DFT results

At the HSE06 level, the (001) surface of CsVSe2 (space group C2/c, #15) (5.3 Å slab) shows an ionization energy of 5.13 eV.